Formula  Functional  Remark  Thermal conductivity (Allen-Feldman, 300 K) [W m⁻¹ K⁻¹]  Thermal diffusivity D at T = 300 K [mm²/s]
a-Hf0.62Y0.38O0.886N0.616  r²SCAN+rVV10  a learned potential made the glass; this method failed its lab check; its conductivities tend to be low  0.755  0.330
amorphous 58.8ZrO2-17.6Bi2O3-23.5PbO (mol%)  r²SCAN+rVV10  a learned potential made the glass; this method failed its lab check; its conductivities tend to be low  0.574  0.282
amorphous 50Ta2O5-35Nb2O5-15La2O3 (mol%)  r²SCAN+rVV10  a learned potential made the glass; this method failed its lab check; its conductivities tend to be low  0.656  0.303
a-Hf0.39Zr0.36La0.25O1.711N0.109  r²SCAN+rVV10  a learned potential made the glass; this method failed its lab check; its conductivities tend to be low  0.800  0.338
amorphous 48.6ZrO2-40.9HfO2-10.5Ta2O5 (mol%)  r²SCAN+rVV10  a learned potential made the glass; this method failed its lab check; its conductivities tend to be low  0.901  0.357
amorphous 87ZrO2-13Al2O3 (mol%)  r²SCAN+rVV10  a learned potential made the glass; this method failed its lab check; its conductivities tend to be low  1.06  0.422
amorphous 51.1ZnO-40.2SnO2-8.7Ga2O3 (mol%)  r²SCAN+rVV10  a learned potential made the glass; this method failed its lab check; its conductivities tend to be low  0.822  0.313
amorphous 41.2Nb2O5-21.1Bi2O3-13.2La2O3-24.6ZnO (mol%)  r²SCAN+rVV10  a learned potential made the glass; this method failed its lab check; its conductivities tend to be low  0.688  0.306